First-principles data

crystal; symmetry; case; theory; remark; result
hcp palladium; P6_3/mmc; -; DFT (PBEsol); -; electronic density of states near the Fermi level (within about 0.2 eV) 2.430 states/eV per atom
Ni2GeSi; Pmn21; (100) surface, 10.2 Å film; optB88-vdW; -; electronic density of states near the Fermi level (within about 0.2 eV) 0.386 states/eV per atom
YCI; C2/m; freestanding sheet, 2-layer; DFT-LDA; -; electronic density of states near the Fermi level (within about 0.2 eV) 0.257 states/eV per atom
ruthenium metal; -; (0001)-oriented film, with a thickness of about 13 Å; DFT-LDA; -; electronic density of states near the Fermi level (within about 0.2 eV) 0.969 states/eV per atom
α-tungsten; -; (111) surface plane, d_slab = 4.6 Å; DFT (PBE); doubtful; electronic density of states near the Fermi level (within about 0.2 eV) 0.583 states/eV per atom
Hf3C2N; I4/mmm; (001) surface, 13.7 Å film; DFT (PBEsol); -; electronic density of states near the Fermi level (within about 0.2 eV) 0.163 states/eV per atom
Co2AgCu; P4mm; -; r2SCAN meta-GGA; -; "electronic density of states near the Fermi level (within about 0.2 eV) 0.681 states/eV per atom; Fermi velocity averaged over the Fermi surface 4.170 10⁵ m/s; DOS spin polarization near EF -58.03 %; largest local spin magnetic moment μ_spin 1.964 Bohr magnetons"
NiPtSi2; Pmc2_1; -; DFT (PBE); -; electronic density of states near the Fermi level (within about 0.2 eV) 0.247 states/eV per atom